formula & case & functional & remark & result \\
\hline
amorphous InGaZnO$_4$ (a-InGaZnO$_4$) & H atom (neighbours Zn at 1.62 Å (which has 2 O); nearest O at 2.93 and 2.94 Å; H at 1.80 Å) with the most spin in its sphere at an O vacancy holding two H (charge +1; as two H on metals; the missing O was bonded to 1 Ga and 2 Zn; nearest metals Zn at 1.7 Å, Zn at 2.6 Å, Ga at 3.5 Å, Zn at 3.5 Å and Zn at 3.5 Å) & HSE06 on r2SCAN geometries & a learned potential made the glass; this form is never the stable one in HSE06 & isotropic ¹H hyperfine coupling 751 MHz; principal ¹H hyperfine value (smallest in size) 747 MHz; principal ¹H hyperfine value (middle in size) 750 MHz; principal ¹H hyperfine value (largest in size) 756 MHz \\
In-Ga-Zn oxide (amorphous, 1:1:2 metal atomic ratio) & H atom (neighbours Zn at 1.76 Å (which has 4 O); nearest O at 2.31 and 2.54 Å) with the most spin in its sphere at interstitial H (charge 0; as H on metal; nearest metals Zn at 1.8 Å, Zn at 2.4 Å, Zn at 2.4 Å, Zn at 2.7 Å and Zn at 3.1 Å) & LAK on r2SCAN geometries & a learned potential made the glass; this form is never the stable one in HSE06 & isotropic ¹H hyperfine coupling 946 MHz; principal ¹H hyperfine value (smallest in size) 944 MHz; principal ¹H hyperfine value (middle in size) 946 MHz; principal ¹H hyperfine value (largest in size) 947 MHz \\
amorphous GaZnO_x (Ga/Zn = 1/1) & H that isn't a hydroxyl's at interstitial H (charge 0; with a neutral H atom or a hole on O) & r²SCAN & a learned potential made the glass; such forms are almost never the stable ones; some sites aren't minima in HSE06; some sites ionize in HSE06 & isotropic ¹H hyperfine coupling (mean over 8 sites) 805 MHz; isotropic ¹H hyperfine coupling (lowest of 8 sites) 694 MHz; isotropic ¹H hyperfine coupling (highest of 8 sites) 1079 MHz; scatter (1σ) of the isotropic ¹H hyperfine coupling (over 8 sites) 131 MHz \\
In-Ga-Zn oxide (amorphous, 4:1:1 metal atomic ratio) & H atom (neighbours Zn at 1.73 Å (which has 4 O); nearest O at 2.21 and 2.54 Å) at interstitial H (charge 0; as H on metal; nearest metals Zn at 1.7 Å, In at 2.7 Å, In at 2.7 Å, In at 2.8 Å and In at 3.0 Å) & HSE06 on r2SCAN geometries & a learned potential made the glass; this form is never the stable one in HSE06 & isotropic ¹H hyperfine coupling 891 MHz; principal ¹H hyperfine value (smallest in size) 890 MHz; principal ¹H hyperfine value (middle in size) 891 MHz; principal ¹H hyperfine value (largest in size) 892 MHz \\
amorphous InZnO_x (In/Zn = 2/1) & H that isn't a hydroxyl's at an O vacancy holding one H (charge 0; with one electron trapped on metals) & HSE06 on r2SCAN geometries & not checked against measurements; a learned potential made the glass; such forms are almost never the stable ones; most sites may ionize in a larger cell; some sites aren't minima in HSE06 & isotropic ¹H hyperfine coupling (mean over 4 sites) 71 MHz; isotropic ¹H hyperfine coupling (lowest of 4 sites) 25 MHz; isotropic ¹H hyperfine coupling (highest of 4 sites) 178 MHz; scatter (1σ) of the isotropic ¹H hyperfine coupling (over 4 sites) 72 MHz \\
amorphous GaZnO_x (Ga/Zn = 2/1) & H atom (neighbours Zn at 1.79 Å (which has 4 O), Zn at 1.93 Å (4 O); nearest O at 2.31 and 2.39 Å) with the most spin in its sphere at interstitial H (charge 0; as H on metal; nearest metals Zn at 1.8 Å, Zn at 1.9 Å, Zn at 2.8 Å, Zn at 3.1 Å and Ga at 3.3 Å) & HSE06 on r2SCAN geometries & a learned potential made the glass; this form is never the stable one in HSE06 & isotropic ¹H hyperfine coupling 1010 MHz; principal ¹H hyperfine value (smallest in size) 1007 MHz; principal ¹H hyperfine value (middle in size) 1010 MHz; principal ¹H hyperfine value (largest in size) 1013 MHz \\
amorphous In-Ga-Zn oxide (In:Ga:Zn = 1:3:2) & H atom (neighbours Ga at 1.55 Å (which has 3 O); nearest O at 2.48 and 2.49 Å) at an O vacancy holding one H (charge 0; as H on metal; the missing O was bonded to 2 Ga and 1 Zn; nearest metals Zn at 1.4 Å, Ga at 1.9 Å, Ga at 2.3 Å, Zn at 3.1 Å and Zn at 3.7 Å) & HSE06 on r2SCAN geometries & not checked against measurements; a learned potential made the glass; this form is never the stable one in HSE06 & isotropic ¹H hyperfine coupling 1.4 MHz; principal ¹H hyperfine value (smallest in size) 0.5 MHz; principal ¹H hyperfine value (middle in size) 0.6 MHz; principal ¹H hyperfine value (largest in size) 3.1 MHz \\
amorphous Ga$_2$O$_3$ (a-Ga$_2$O$_3$) & hydroxyl's H at interstitial H (charge 0; with one electron trapped on metals) & r²SCAN & not checked against measurements; a learned potential made the glass; such forms are almost never the stable ones; some sites may ionize in a larger cell & isotropic ¹H hyperfine coupling (mean over 4 sites) -9 MHz; isotropic ¹H hyperfine coupling (lowest of 4 sites) -19 MHz; isotropic ¹H hyperfine coupling (highest of 4 sites) -1 MHz; scatter (1σ) of the isotropic ¹H hyperfine coupling (over 4 sites) 8.00 MHz \\